DFT results

gas-phase dissociation AlCl2(OPh)⁻ → AlCl2 + OPh⁻ by ωB97M-V//ωB97X-D3(BJ) (remark: not checked against measurements) -> dissociation energy D_0 3.09 eV
gas-phase elimination of an atomic fluorine anion from TaF2Cl2⁻ to leave TaFCl2 by ωB97M-V//ωB97X-D3(BJ) (remark: not checked against measurements; a ground state's spin is unsure; spin-contaminated) -> dissociation energy D_0 4.46 eV
gas-phase dissociation InMe(NMe2)2⁻ → In(NMe2)2⁻ + CH3 by ωB97M-V//ωB97X-D3(BJ) (remark: not checked against measurements) -> dissociation energy D_0 1.21 eV
the gas-phase dissociation RuCl(NH2)⁻ → Ru(NH2) + Cl⁻ by ωB97M-V//ωB97X-D3(BJ) (remark: not checked against measurements) -> dissociation energy D_0 2.40 eV
the gas-phase dissociation Hf(MeCp)2Me⁺ → Hf(MeCp)2⁺ + CH3 by ωB97M-V//ωB97X-D3(BJ) (remark: not checked against measurements) -> dissociation energy D_0 3.01 eV
reaction BCl2(NH2)⁺(g) → BCl2⁺(g) + NH2(g) by ωB97M-V//ωB97X-D3(BJ) (remark: not checked against measurements) -> dissociation energy D_0 2.49 eV
gas-phase dissociation BCpCl2⁻ → BCl2 + Cp⁻ by ωB97M-V//ωB97X-D3(BJ) (remark: not checked against measurements) -> dissociation energy D_0 2.73 eV
reaction BH2(NCO)⁺(g) → BH(NCO)⁺(g) + H(g) by ωB97M-V//ωB97X-D3(BJ) (remark: not checked against measurements) -> dissociation energy D_0 0.65 eV
gas-phase dissociation TiMeF⁻ → TiF + CH3⁻ by ωB97M-V//ωB97X-D3(BJ) (remark: not checked against measurements) -> dissociation energy D_0 3.43 eV
gas-phase dissociation FeCp(CO)⁺ → Fe(CO)⁺ + Cp by ωB97M-V//ωB97X-D3(BJ) (remark: not checked against measurements; a ground state's spin is unsure) -> dissociation energy D_0 3.48 eV
gas-phase dissociation TaF4(OtBu)⁺ (rearranged) → TaF3(OtBu)⁺ + F by ωB97M-V//ωB97X-D3(BJ) (remark: not checked against measurements) -> dissociation energy D_0 2.83 eV
Ta⁻ formation from gas-phase TaI⁻ by iodine atom loss by ωB97M-V//ωB97X-D3(BJ) (remark: not checked against measurements; includes a large, rough spin-orbit shift; an atom's spin-orbit lowering may be too small) -> dissociation energy D_0 4.32 eV
gas-phase dissociation B(allyl)Cl2⁺ → BCl2 + allyl⁺ by ωB97M-V//ωB97X-D3(BJ) (remark: not checked against measurements) -> dissociation energy D_0 2.61 eV
gas-phase elimination of an atomic hydrogen anion from AsH2I⁻ to leave AsHI by ωB97M-V//ωB97X-D3(BJ) (remark: not checked against measurements) -> dissociation energy D_0 3.46 eV
the gas-phase dissociation LuCl⁺ → Lu + Cl⁺ by ωB97M-V//ωB97X-D3(BJ) (remark: not checked against measurements; includes a large, rough spin-orbit shift; an atom's spin-orbit lowering may be too small) -> dissociation energy D_0 11.40 eV
gas-phase dissociation BCl(OiPr)⁺ → B(OiPr) + Cl⁺ by ωB97M-V//ωB97X-D3(BJ) (remark: not checked against measurements) -> dissociation energy D_0 9.89 eV
gas-phase dissociation InH2(NEtMe)⁻ → InH(NEtMe)⁻ + H by ωB97M-V//ωB97X-D3(BJ) (remark: not checked against measurements) -> dissociation energy D_0 1.87 eV
the gas-phase dissociation RhH(PF3)2⁺ → RhH(PF3)⁺ + PF3 by ωB97M-V//ωB97X-D3(BJ) (remark: not checked against measurements) -> dissociation energy D_0 1.42 eV
the gas-phase dissociation TaF5(NCMe)⁻ → TaF5⁻ + MeCN, NCMe: acetonitrile by ωB97M-V//ωB97X-D3(BJ) (remark: not checked against measurements) -> dissociation energy D_0 0.87 eV
gas-phase elimination of an atomic fluorine anion from SF2Cl⁻ to leave SFCl by ωB97M-V//ωB97X-D3(BJ) (remark: not checked against measurements) -> dissociation energy D_0 2.25 eV
the gas-phase dissociation IrCp(N2)⁻ → Ir(N2)⁻ + Cp by ωB97M-V//ωB97X-D3(BJ) (remark: not checked against measurements; far from the other functionals; a ground state's spin is unsure) -> dissociation energy D_0 3.84 eV
loss of Cl⁻ from the loosely bound GaCl2(NH3)⁻ complex to give GaCl(NH3) in the gas phase by ωB97M-V//ωB97X-D3(BJ) (remark: not checked against measurements) -> dissociation energy D_0 1.38 eV
gas-phase dissociation dmamp⁻ → (CH3)2NCH2C(CH3)2⁻ + O, parent molecule: 1-dimethylamino-2-methyl-2-propoxyl radical by ωB97M-V//ωB97X-D3(BJ) (remark: not checked against measurements) -> dissociation energy D_0 5.79 eV
loss of H⁻ from the loosely bound GeH2(OH2)⁻ complex to give GeH(OH2) in the gas phase by ωB97M-V//ωB97X-D3(BJ) (remark: not checked against measurements) -> dissociation energy D_0 3.17 eV
the gas-phase dissociation SiF(OMe)⁺ → Si(OMe) + F⁺ by ωB97M-V//ωB97X-D3(BJ) (remark: not checked against measurements) -> dissociation energy D_0 14.46 eV
removal of one neutral chlorine atom from gaseous CrCl3⁻ to leave CrCl2⁻ by ωB97M-V//ωB97X-D3(BJ) (remark: not checked against measurements) -> dissociation energy D_0 4.14 eV
reaction LaCl3(PH3)⁺(g) → LaCl2(PH3)⁺(g) + Cl(g) by ωB97M-V//ωB97X-D3(BJ) (remark: not checked against measurements) -> dissociation energy D_0 1.50 eV
the gas-phase dissociation YH(vinyl)2⁻ → Y(vinyl)2 + H⁻ by ωB97M-V//ωB97X-D3(BJ) (remark: not checked against measurements) -> dissociation energy D_0 2.82 eV
gas-phase unimolecular decomposition of the SiHFI cation to SiFI + H⁺ by ωB97M-V//ωB97X-D3(BJ) (remark: not checked against measurements) -> dissociation energy D_0 7.60 eV
gas-phase unimolecular decomposition of the POF2 cation to PF2 + O⁺ by ωB97M-V//ωB97X-D3(BJ) (remark: not checked against measurements) -> dissociation energy D_0 8.83 eV
gas-phase dissociation CF3CH=CHCF3⁻ → CF3CHCCF3⁻ + H, parent molecule: (E)-1,1,1,4,4,4-hexafluoro-2-butene by ωB97M-V//ωB97X-D3(BJ) (remark: not checked against measurements) -> dissociation energy D_0 2.60 eV
gas-phase dissociation Mo(Me-amd)⁺ → Mo + Me-amd⁺ (rearranged), Me-amd: N,N'-dimethylacetamidinato by ωB97M-V//ωB97X-D3(BJ) (remark: not checked against measurements) -> dissociation energy D_0 5.68 eV